Simulation summary

When NiNa2F6 in P321 is calculated with DFT (r2SCAN), the high-frequency dielectric constant ε∞ is 2.28, the min. optical phonon freq. (Γ point) is 29 cm-1 and the highest optical phonon frequency for q → 0 including the nonanalytic term is 688 cm-1.

When Bi2SiO5 in Cmcm is calculated with DFT (r2SCAN), the electron effective mass is 0.57 m0.

When InPbCl3 in R3c is calculated with r²SCAN+rVV10, the calculated density is 4.93 g/cm^3, the E_hull (compound itself excluded from the hull) is 55 meV per atom and the cohesive energy per atom is 3.16 eV/atom.

We ran r²SCAN+rVV10 on GaRbF4 in Cmcm and found that its magnetization M is 0.0 μ_B/atom.

We ran r²SCAN+D4 on ThNI in P4/nmm and found that its electron DOS mass is 1.17 m0, its minimum energy separation to the next conduction band for states near the CBM is 0.61 eV, its electron effective mass in the lightest direction is 0.58 m0, its maximum directional electron effective mass is 9.19 m0, its vertical energy gap from the conduction band edge to the next band up is 0.70 eV and its m*_DOS,h is 5.86 m0.

When InTh2 in I4/mcm is calculated with DFT (r2SCAN), the theoretical energy band gap is 0.0 eV.

When Rb2AgAsCl6 in I4/m is calculated with r²SCAN+rVV10, the magnetization M is 0.0 μ_B/atom.

When MgPbAgF5 in Pm is calculated with DFT (r2SCAN) (remark: without LO-TO splitting), the ω_max(Γ) is 498 cm-1.

We ran DFT (r2SCAN) on V2Pb3O8 in C2/c and found that its theoretical lowest direct bandgap is 3.23 eV and its theoretical band-gap energy (incl. SOC) is 3.08 eV.

We ran DFT (r2SCAN) on InTlPd3Se2 in R-3m and found that its magnetization M is 0.0 μ_B/atom.

When HfCl2F2 in P2/c is calculated with rev-vdW-DF2, the cell volume per atom is 23 Å^3/atom.

We ran HSE06+D3 on AlKGe2O6 in P-31m and found that its theoretical lowest direct bandgap is 6.68 eV, its calculated density is 3.87 g/cm^3 and its E_hull (compound itself excluded from the hull) is 55 meV per atom.

We ran r²SCAN+rVV10 on AgAuTe in C222 and found that its magnetization M is 0.0 μ_B/atom.

We ran DFT (r2SCAN) on LiTlS2 in I4/mcm and found that its calculated density is 5.25 g/cm^3 and its cohesive energy per atom is 2.94 eV/atom.

We ran G0W0@r²SCAN (with r²SCAN's spin-orbit coupling added) on SrHI in P4/nmm and found that its smallest direct bandgap in single-shot GW (G₀W₀) with spin–orbit effects is 5.27 eV and its theoretical ΔEg (direct minus fundamental, SOC-corrected G0W0) is 0.18 eV.

We ran DFT (r2SCAN) on Ga2Pd3La in P6mm and found that its enthalpy of formation is -0.8 eV/atom.